Calculations on Ge₄Ir₃Y₂Zn [#115] with r2SCAN (remark: metallic, and in good metals electrons carry most of the heat) yield a bulk-to-shear modulus ratio of 4.65, a vl of 4.31 km s⁻¹, a transverse elastic wave velocity vt of 1.76 km s⁻¹, an average sound velocity of 1.99 km s⁻¹, a TD of 227 K and an amorphous limit of the lattice thermal conductivity of 0.64 W/(m K).